First-principles data

With ωB97X-D3(BJ), we obtain for the initial complex of RuCl2(CO)3 with Si2H6 on the gas-phase ligand-exchange pathway to RuHCl(CO)3 + SiH3SiH2Cl (singlet) a Ru-Cl bond length (bond that breaks during the reaction) of 2.38 angstrom, a Mayer bond index of the Ru-Cl bond that the reaction cleaves of 0.80, a Si-H bond length (bond that breaks during the reaction) of 1.58 angstrom, a Mayer bond index of the Si-H bond that the reaction cleaves of 0.53, a Ru–H separation for the bond created by the reaction of 1.74 angstrom and a bond order (Mayer) of the Ru–H bond formed on going from reactants to products of 0.37.
With ωB97X-D3(BJ), we obtain for the transition state of the gas-phase abstraction RuCl2(CO)3 + H → RuCl(CO)3 + HCl (doublet path) a length of the Ru-Cl bond being cleaved of 2.48 angstrom, a Mayer bond order for the Ru-Cl bond being cleaved of 0.74, a bond-forming H···Cl distance of 1.80 angstrom and a H–Cl Mayer bond order (forming bond) of 0.27.
Calculations on the transition state of the gas-phase ligand exchange RuCl2(CO)3 + AlH3 → RuHCl(CO)3 + AlH2Cl (singlet path, step 2 of 2) with ωB97X-D3(BJ) yield a Ru-Cl bond length (bond that breaks during the reaction) of 2.46 angstrom, a Mayer bond index of the Ru-Cl bond that the reaction cleaves of 0.52, an Al-H bond length (bond that breaks during the reaction) of 1.93 angstrom, a Mayer bond index of the Al-H bond that the reaction cleaves of 0.25, a Ru–H separation for the bond created by the reaction of 1.64 angstrom and a bond order (Mayer) of the Ru–H bond formed on going from reactants to products of 0.65.
With ωB97X-D3(BJ), we obtain for an intermediate species in the vapor-phase ligand exchange of RuCl4 with BH3 producing RuHCl3 and BH2Cl (singlet, with both the old and the new bonds) a Ru-Cl bond length (bond that breaks during the reaction) of 2.64 angstrom, a Mayer bond index of the Ru-Cl bond that the reaction cleaves of 0.29, a B-H bond length (bond that breaks during the reaction) of 1.40 angstrom, a Mayer bond index of the B-H bond that the reaction cleaves of 0.49, a Ru–H separation for the bond created by the reaction of 1.67 angstrom and a bond order (Mayer) of the Ru–H bond formed on going from reactants to products of 0.42.
With ωB97X-D3(BJ), we obtain for gaseous RuCl2 (name: ruthenium dichloride) a Ru(center)–Cl(ligand) distance of 2.236 angstrom and an angle between two Ru–Cl bonds of 180 degrees.
Calculations on gaseous RuCl2(CO)3⁺ (doublet, cation of: tricarbonyldichlororuthenium) with ωB97X-D3(BJ) yield a Ru(center)–Cl(ligand) distance of 2.238 angstrom, a min. Ru-C distance (centre to ligand) of 1.863 angstrom, a largest Ru–C separation between centre and ligand of 2.062 angstrom, a smallest angle between two Ru–C bonds at the same Ru atom of 87 degrees, a largest ∠C–Ru–C of 178 degrees and a smallest angle subtended at ruthenium by its carbon and chlorine neighbours of 90 degrees.
With ωB97X-D3(BJ), we obtain for gaseous RuCl3Br⁺ (doublet, cation of: bromotrichlororuthenium) a Ru(center)–Cl(ligand) distance of 2.114 angstrom, a distance between Ru and Br of 2.249 angstrom, a smallest angle subtended at ruthenium by its bromine and chlorine neighbours of 107 degrees, a maximum bond angle θ(Br-Ru-Cl) of 108 degrees, a smallest angle between two Ru–Cl bonds at the same Ru atom of 108 degrees and a largest ∠Cl–Ru–Cl of 113 degrees.
With ωB97X-D3(BJ), we obtain for the initial complex of RuCl2(CO)3 with AlH3 on the gas-phase ligand-exchange pathway to RuHCl(CO)3 + AlH2Cl (singlet) a Ru-Cl bond length (bond that breaks during the reaction) of 2.37 angstrom, a Mayer bond index of the Ru-Cl bond that the reaction cleaves of 0.71, an Al-H bond length (bond that breaks during the reaction) of 1.61 angstrom, a Mayer bond index of the Al-H bond that the reaction cleaves of 0.90, a Ru–H separation for the bond created by the reaction of 3.41 angstrom and a bond order (Mayer) of the Ru–H bond formed on going from reactants to products of 0.00.